LAK on r2SCAN geometries gives N-doped Ge (Fd-3m, 2.0×10²⁰ cm⁻³, 0.463 at.% substitutional N) (periodic array of neutral dopants, at the undoped r2SCAN lattice, no spin-orbit coupling, conduction band edge taken at L) (remark: not checked against measurements) a calculated average energy above E$_{v}$ of the dopant-induced gap band in the majority-spin channel of 0.29 eV, a calculated lower edge of the majority-spin in-gap impurity band relative to the VBM of 0.00 eV, a calculated upper limit of the majority-spin band of impurity gap states above the valence-band maximum (VBM) of 0.36 eV, an in-gap impurity band filling (majority spin) of 90 %, a dopant (N) contribution to the spin-majority defect band in the gap of 10 % and a fraction of the majority-spin in-gap impurity band localized on the nearest neighbors of N of 29 %.
rev-vdW-DF2 predicts that a parallel bilayer of MoSe2 sliding from AbA BcB to AbA CaC stacking (under a vertical pressure of 8 GPa, sites lettered from the bottom, anions in capitals) (remark: not checked against measurements; sensitive to the choice of valence shells) has a Frenkel-Kontorova shear soliton energy of 1.791 eV/nm, a tensile domain-wall energy per unit length in the FK model of 2.861 eV/nm and a tensile domain-wall width w from the Frenkel-Kontorova (FK) model of 3.01 nm.
optB88-vdW//rev-vdW-DF2 predicts that Ru(10$\bar{1}$1) with adsorbed CH$_{3}$C(CH$_{2}$)(O)C(CH)CH$_{2}$ (remark: the same calculation in rev-vdW-DF2 missed its lab check) has a ΔE$_{f}$ (vs. CH$_{4}$(g), H$_{2}$O(g), H$_{2}$(g)) of 4.17 eV.
r2SCAN with semicore states gives an In atom (bonded to 5 O at 2.03 to 2.19 Å) in amorphous 2:1:2 indium-gallium-zinc oxide (defect-free, quenched sample 1) (remark: such values missed their lab check, which had only other elements; a learned potential made the glass) a C_Q(¹¹⁵In) of 161 MHz.